| Formula | Space group | System | Theory | Result |
|---|---|---|---|---|
| YScZnIn | P4$_{2}$/mmc | - | PET-MAD-S 1.6 (machine-learned potential) | energy per atom referenced to the F-43m atomic arrangement 12.59 meV atom⁻¹ |
| Zr$_{3}$Ir$_{2}$RhAl$_{3}$ | P-62m | - | optB88-vdW | density of states N(E) averaged over approximately E$_{F}$ ± 0.2 eV 0.532 states/eV per atom |
| Pb$_{3}$CdSe$_{4}$ | Amm2 | at 3 GPa | TASK | photon energy at which the absorption coefficient reaches 10 μm⁻¹ 2.280 eV; power reflection coefficient at 589 nm 38.54 %; RI at 589 nm 4.266; RI at 193 nm 1.245; extinction coefficient κ (λ = 193 nm) 2.050 |
| Y3CoAg2 | P4/mmm | - | r2SCAN meta-GGA | E$_{f}$ -0.29 eV atom⁻¹ |